formula & space group & theory & result \\
\hline
BaSi2O5 & Pnma & DFT-r2SCAN & mean coefficient of linear thermal expansion at 1000 K 13.7 ×10⁻⁶ K⁻¹ \\
BaSrTa$_{2}$O$_{7}$ & Immm, #71 & DFT-r2SCAN & mean coefficient of linear thermal expansion at 1000 K 10.5 ×10⁻⁶ K⁻¹ \\
inverse spinel zinc orthostannate & P4$_{1}$22, #91 & DFT-r2SCAN & mean coefficient of linear thermal expansion at 100 K 2.5 ×10⁻⁶ K⁻¹; mean coefficient of linear thermal expansion at 200 K 5.5 ×10⁻⁶ K⁻¹; mean coefficient of linear thermal expansion at 300 K 7.1 ×10⁻⁶ K⁻¹; mean coefficient of linear thermal expansion at 400 K 7.9 ×10⁻⁶ K⁻¹; mean coefficient of linear thermal expansion at 500 K 8.4 ×10⁻⁶ K⁻¹; mean coefficient of linear thermal expansion at 700 K 8.8 ×10⁻⁶ K⁻¹ \\
cadmium diarsenide & I4$_{1}$22, #98 & r²SCAN+rVV10 & mean coefficient of linear thermal expansion at 100 K 5.4 ×10⁻⁶ K⁻¹; mean coefficient of linear thermal expansion at 200 K 7.6 ×10⁻⁶ K⁻¹; mean coefficient of linear thermal expansion at 300 K 8.2 ×10⁻⁶ K⁻¹; mean coefficient of linear thermal expansion at 400 K 8.4 ×10⁻⁶ K⁻¹; mean coefficient of linear thermal expansion at 500 K 8.5 ×10⁻⁶ K⁻¹; mean coefficient of linear thermal expansion at 700 K 8.6 ×10⁻⁶ K⁻¹ \\
SrV$_{4}$O$_{9}$ & P4/n, #85 & r²SCAN+U & mean coefficient of linear thermal expansion at 100 K 6.7 ×10⁻⁶ K⁻¹; mean coefficient of linear thermal expansion at 200 K 11.1 ×10⁻⁶ K⁻¹; mean coefficient of linear thermal expansion at 300 K 12.8 ×10⁻⁶ K⁻¹; mean coefficient of linear thermal expansion at 400 K 13.5 ×10⁻⁶ K⁻¹; mean coefficient of linear thermal expansion at 500 K 13.9 ×10⁻⁶ K⁻¹ \\
ilmenite-type magnesium metatitanate & - & DFT-r2SCAN & mean coefficient of linear thermal expansion at 1000 K 10.5 ×10⁻⁶ K⁻¹; mean coefficient of linear thermal expansion at 1300 K 10.7 ×10⁻⁶ K⁻¹ \\
ZrTiAs & I4/mmm, #139 & DFT-r2SCAN & mean coefficient of linear thermal expansion at 1000 K 8.8 ×10⁻⁶ K⁻¹; mean coefficient of linear thermal expansion at 1300 K 8.9 ×10⁻⁶ K⁻¹ \\
Ti$_{8}$ON$_{7}$ & Fm$\bar{3}$m, #225 & DFT-r2SCAN & mean coefficient of linear thermal expansion at 1000 K 8.6 ×10⁻⁶ K⁻¹; mean coefficient of linear thermal expansion at 1300 K 8.8 ×10⁻⁶ K⁻¹ \\